[OFR2] PtAl (P3m1, trigonal): average volume per atom = 15 Å^3/atom